DFT results

P63/mmc Ti(0001) on F-43m ZnTe(110)
functional: r2SCAN+rVV10
shortest distance across: 2.54 Å
interface dipole: 0.844 eV